According to DFT-LDA, (La, Ta) co-doped monoclinic ZrO₂ (P21/c) with 6.25% La and 6.25% Ta on the cation sites (lattice-matched to the polar phase's (001) plane under 0% biaxial strain, own minimum-energy orientation, cation disorder from a single Zr₂₈La₂Ta₂O₆₄ SQS) (remark: not checked against measurements) has a mean static permittivity (at fixed strain) of 20.6, a static permittivity normal to the film (at fixed strain, with its long axis along the film's normal and its twofold axis in the film's plane) of 16.8, a mean optical permittivity of 5.36, a lowest principal static permittivity (at fixed strain) of 16.6, a middle principal static permittivity (at fixed strain) of 21.9 and a highest principal static permittivity (at fixed strain) of 23.2.